Computed values

Calculations on orthorhombic ORhZr₃ (space group Pnma, no. 62) (no spin) with r²SCAN yield an energy of formation of -1.55 eV per atom. Calculations on NiIr3O6 (space group P2/m) with r²SCAN yield an energy of formation of -0.80 eV per atom.